Calculated properties

Within r2SCAN, MgZnSi2P4 in I-4 is found to have an elastic constant C16 of -0.8 GPa.
Within r2SCAN + SOC, electrons in Pb2ZrTiO6 in #107 is found to have a Seebeck coefficient at 900 K and a carrier concentration of 1e+18 cm⁻³ of -721 μV/K, a Seebeck coefficient at 900 K and a carrier concentration of 1e+19 cm⁻³ of -523 μV/K, a Seebeck coefficient at 900 K and a carrier concentration of 1e+20 cm⁻³ of -326 μV/K and a Seebeck coefficient at 900 K and a carrier concentration of 1e+21 cm⁻³ of -140 μV/K.
Al2SnO4 in #40 was studied in r2SCAN, where its rms vibrational amplitude of Al in the a direction at 298 K equals 0.078 Å, its rms displacement of Al along the b axis at 298 K equals 0.085 Å, its rms thermal displacement of Al atoms parallel to c at 298 K equals 0.074 Å, its rms vibrational amplitude of Sn in the a direction at 298 K equals 0.095 Å, its rms displacement of Sn along the b axis at 298 K equals 0.088 Å and its rms thermal displacement of Sn atoms parallel to c at 298 K equals 0.095 Å.
Within r2SCAN, ZnPdTeO6 in #163 is found to have an rms thermal displacement of O atoms parallel to c at 298 K of 0.078 Å and an rms thermal displacement of O atoms normal to the c axis at 298 K of 0.073 Å.
Within r2SCAN, InTi3Se6 in #148 is found to have a phonon energy ħω below which 50% of the resistivity ρ(77 K) arises of 10 meV.
Ca2NiTeO6 in #14 was studied in r2SCAN+U, where its average frequency weighted by the Ca partial VDOS equals 220 cm⁻¹, its average frequency weighted by the Ni partial VDOS equals 209 cm⁻¹, its average frequency weighted by the Te partial VDOS equals 265 cm⁻¹ and its average frequency weighted by the O partial VDOS equals 436 cm⁻¹.
NiPt3Si4 in #11 was studied in r2SCAN, where its Drude plasma energy equals 4.4 eV, its root-mean-square Fermi velocity equals 0.66 ×10⁶ m/s, its electronic density of states N(E_F) for both spin directions equals 0.25 per eV per atom, its electron–phonon coupling constant λ equals 0.36, its transport electron-phonon coupling constant equals 0.40 and its energy below which phonons contribute 50% of the transport coupling constant λ_tr equals 13 meV.
Holes in delafossite CuTaN2 in #166 was studied in r2SCAN + SOC (remark: The undoped crystal's own electrons and holes change the coefficient by 10 μV/K or more up to 10¹⁸ per cm³ at 600 K and up to 10¹⁹ at 900 K, and the second set's often at heavier doping and lower temperature too. Those values hang on the gap, and on giving electrons and holes the same relaxation time. r2SCAN usually makes a gap too narrow. HSE06 gives these bands a gap of 1.45 eV), where its peak relaxation-time-normalized power factor at 300 K with S at least 100 μV K⁻¹ in absolute value equals 24 ×10¹⁰ W/(m K² s).